We ran r²SCAN on Bi3Al5S12 (bismuth aluminum sulfide) in Ia-3d, no. 230 and found that its distance to the next valence band is 0.00 eV.